{"compound": "ordered Mg0.75Zn0.25O", "space_group": "P3m1, #156", "system": "+1% uniaxial strain along [0001]", "method": "PBEsol0", "theoretical minimum direct energy gap [eV]": 4.425}
{"compound": "MgC2", "space_group": "P42/mnm", "method": "B1WC", "theoretical minimum direct energy gap [eV]": 3.929}
{"compound": "Ga4SrSe7", "space_group": "C2/c, #15", "method": "DFT-r2SCAN", "theoretical minimum direct energy gap [eV]": 1.355}
{"compound": "Sr4AsP11", "space_group": "P1", "method": "DFT-HSE06", "theoretical minimum direct energy gap [eV]": 2.165}
{"compound": "HgNaSbSe4", "space_group": "I-4, #82", "system": "on the lattice of NaHgSbS4", "method": "mBJ", "theoretical minimum direct energy gap [eV]": 1.845}
{"compound": "SrB2PtO6", "space_group": "R-3, #148", "system": "at 8 GPa", "method": "GLLB-SC", "theoretical minimum direct energy gap [eV]": 4.008}
{"compound": "ZnPb5MgTe7", "space_group": "R3m, #160", "method": "DFT-PBEsol", "theoretical minimum direct energy gap [eV]": 0.913}
{"compound": "ordered CdS0.6Se0.4", "space_group": "I-4m2, #119", "system": "+2% uniaxial strain along [001], other dimensions held", "method": "DD-RSH-CAM", "theoretical minimum direct energy gap [eV]": 2.081}
{"compound": "IrAgS2", "space_group": "R-3m, #166", "system": "on the lattice of AuIrS2", "method": "DFT-PBEsol", "theoretical minimum direct energy gap [eV]": 1.155}
{"compound": "Ti2Pt2SnSi", "space_group": "P-4m2", "system": "on the lattice of Ti2Pt2GeSi", "method": "DFT-PBEsol", "theoretical minimum direct energy gap [eV]": 0.902}
{"compound": "BeBaGeO4", "space_group": "Cm, #8", "method": "DD-PBE0", "theoretical minimum direct energy gap [eV]": 7.253}
{"compound": "Cd3S2Se", "space_group": "Cmc21, #36", "method": "DFT-HSE06", "theoretical minimum direct energy gap [eV]": 1.975}